K2Na2NbW3O12 [Pmm2]
functional: r²SCAN+U
Na NQCC (absolute value): 0.177 MHz
position of the highest-frequency peak in the sodium NQR spectrum: 0.097 MHz
niobium electric field gradient (V_zz): -5.30 ×10²¹ V/m²
η of the EFG at Nb: 0.06
Nb NQCC (absolute value): 41.0 MHz
position of the highest-frequency peak in the niobium NQR spectrum: 6.83 MHz

MgAg₄In [C2/m]
functional: DFT (r2SCAN)
magnesium electric field gradient (V_zz): -0.43 ×10²¹ V/m²
η of the EFG at Mg: 0.72
Mg NQCC (absolute value): 2.07 MHz
position of the highest-frequency peak in the magnesium NQR spectrum: 0.573 MHz
indium electric field gradient (V_zz): 2.28 ×10²¹ V/m²
η of the EFG at In: 0.79